Simulation summary

Ni4Hf3Si4 [Immm, #71]; r2SCAN; bulk modulus: 189 GPa
BaLa8Ir5 [I4/m]; r2SCAN; V/N: 31.9 Å³/atom